DFT results

Q: What does HSE06 on r2SCAN geometries give for a Ga atom (bonded to 4 O at 1.83 to 1.88 Å) (the lower in coupling of 2 such) in melt-quenched amorphous InGaZnO$_{4}$ (quench rate 3 K/ps) (non-defective cell, melt-quench realization 7) (remark: such values missed their lab check; a learned potential made the glass)?
A: The ⁷¹Ga quadrupole coupling C_Q (eQV_zz/h) is -6.4 MHz.

Q: What does HSE06 on r2SCAN geometries give for a Ga atom (bonded to 4 O; 3.16 Å from the defect) at an O vacancy (charge +2; the missing O was bonded to 3 Ga; nearest metals Ga at 1.7 Å, Ga at 2.1 Å, Ga at 2.2 Å, Ga at 2.4 Å and Ga at 3.2 Å) in amorphous In-Ga oxide (In:Ga = 1:5) (remark: such values missed their lab check; a learned potential made the glass; the sign means little, as η is near 1)?
A: The ⁷¹Ga quadrupole coupling C_Q (eQV_zz/h) is 35.6 MHz.

Q: What does DFT (r2SCAN) give for a Ga atom (bonded to 4 O; 2.39 Å from the defect) at interstitial H (charge +1; as a hydroxyl; nearest metals Ga at 2.4 Å, Zn at 2.5 Å, Zn at 2.8 Å, Zn at 2.9 Å and Zn at 2.9 Å) in amorphous phase of In-Ga-Zn-O with 1:3:2 cation stoichiometry (remark: such values missed their lab check; a learned potential made the glass)?
A: The ⁷¹Ga quadrupole coupling C_Q (eQV_zz/h) is 9.0 MHz and the quadrupolar asymmetry parameter η$_{Q}$ is 0.49.

Q: What does LAK on r2SCAN geometries give for a Ga atom (bonded to 5 O; to 4 O without the defect; 3.82 Å from the defect) at interstitial H (charge -1; as H on metal; nearest metals Ga at 1.6 Å, Ga at 2.1 Å, Ga at 2.8 Å, Ga at 2.8 Å and Ga at 3.5 Å) in non-crystalline Ga$_{2}$O$_{3}$ (remark: such values missed their lab check; a learned potential made the glass; usually not the lowest form at this charge)?
A: The ⁷¹Ga quadrupole coupling C_Q (eQV_zz/h) is 15.6 MHz.

Task: estimate the HSE06 on r2SCAN geometries result for a Ga atom (bonded to 5 O; to 4 O without the defect; 2.99 Å from the defect) at interstitial H (charge -1; as a hydroxyl; nearest metals Ga at 2.3 Å, Zn at 2.3 Å, In at 2.6 Å, Ga at 2.8 Å and Ga at 3.0 Å) in amorphous phase of In-Ga-Zn-O with 1:2:1 cation stoichiometry (remark: such values missed their lab check; a learned potential made the glass; it may ionize in a larger cell; metals trap two of the electrons, and in HSE06 such forms are almost never as stable as charge +1; the sign means little, as η is near 1).
Answer: ⁷¹Ga quadrupole coupling C_Q (eQV_zz/h) -10.9 MHz

Q: What does DFT (r2SCAN) give for a Ga atom (bonded to 4 O at 1.84 to 1.88 Å) (the higher in coupling of 2 such) in amorphous phase of In-Ga-Zn-O with 3:1:2 cation stoichiometry (non-defective cell, melt-quench realization 4) (remark: such values missed their lab check; a learned potential made the glass)?
A: The ⁷¹Ga quadrupole coupling C_Q (eQV_zz/h) is 9.8 MHz and the quadrupolar asymmetry parameter η$_{Q}$ is 0.17.

Task: estimate the LAK on r2SCAN geometries result for a Ga atom (bonded to 4 O; 3.74 Å from the defect) at an O vacancy holding one H (charge -1; as H on metal; the missing O was bonded to 2 In and 1 Ga; nearest metals Ga at 1.8 Å, In at 2.2 Å, In at 2.2 Å, Ga at 3.4 Å and In at 3.5 Å) in amorphous In-Ga-Zn oxide (In:Ga:Zn = 2:3:1) (remark: such values missed their lab check; a learned potential made the glass; it may ionize in a larger cell; metals trap two of the electrons, and in HSE06 such forms are almost never as stable as charge +1; includes a lasting rearrangement of the glass; the sign means little, as η is near 1).
Answer: ⁷¹Ga quadrupole coupling C_Q (eQV_zz/h) 8.9 MHz

Q: What does LAK on r2SCAN geometries give for a Ga atom (bonded to 5 O at 1.85 to 2.12 Å) in amorphous phase of In-Ga-Zn-O with 1:4:1 cation stoichiometry (non-defective cell, melt-quench realization 2) (remark: such values missed their lab check; a learned potential made the glass)?
A: The ⁷¹Ga quadrupole coupling C_Q (eQV_zz/h) is 11.0 MHz.